DFT results

formula, system, theory, largest Cl–La–N bond angle [°]
gaseous LaCl3(NMe3)⁻, "doublet, anion of: trichloro(trimethylamine)lanthanum", ωB97X-D3(BJ), 170